Simulation summary

revTPSS predicts that ZrVSi (P4/nmm) (remark: doubtful: it includes the strain energy of another functional's geometry) has an energy of formation of -0.85 eV/atom.
WC gives Y₄As₃S (Cmmm) (remark: doubtful: it includes the strain energy of another functional's geometry) an energy of formation of -1.77 eV/atom.
MS1 gives Pd₂Si (palladium silicide) (P4/nmm) an energy of formation of -0.63 eV/atom. As measured, Pd2Si (P-62m) has a formation enthalpy of -240 kJ/mol (298 K).
PET-OMat-S (machine-learned potential) gives Mg₆RhAg intermetallic (I4/mmm) an energy of formation of -0.21 eV/atom.
TM predicts that GaTlCl₃F₃ (P1) has an energy of formation of -1.59 eV/atom.
PET-MAD-S 1.6 (machine-learned potential) gives Al4GaSb4As (Imm2) an energy of formation of -0.31 eV/atom.
r2SCAN+D4 gives wurtz-stannite ZnCu₂SiS₄ (remark: doubtful: it includes the strain energy of another functional's geometry) an energy of formation of -0.74 eV/atom.
HSE gives HgSnBiP (I212121) an energy of formation of 0.09 eV/atom.
r²SCAN gives YSH (P6₃/mmc) an energy of formation of -1.78 eV/atom.
HSE gives CuSn₂ intermetallic (Pnnm) (remark: doubtful: it includes the strain energy of another functional's geometry) an energy of formation of 0.13 eV/atom.
r2SCAN+rVV10 predicts that LiSnAs (lithium tin arsenide) (R3̄m) has an energy of formation of -0.43 eV/atom.
PET-OMat-S (machine-learned potential) predicts that Pt₃CuAl₂ intermetallic (P3m1) has an energy of formation of -0.33 eV/atom.